First-principles data

Ca3Mn4Bi4Te (R-3m) / HSE06 hybrid DFT / computed energy gap 0.90 eV
Gd2Ni2O5 (Pnnm) / r2SCAN+U / heat of formation -2.53 eV per atom
Pr4Mn8GeSi3C4 (P4mm) / r2SCAN meta-GGA / bulk modulus 96 GPa
Ni2Sc2O5 (Pbam) / r2SCAN+U (remark: the magnetic order is undecided) / net spin moment 0.22 Bohr magnetons per atom